Calculated properties

With HSE06, we obtain for the (010) facet of BiCaClO<sub>2</sub> (No. 11) (d<sub>slab</sub> = 4.1 Å) a calculated E<sub>g</sub>^dir of 4.280 eV.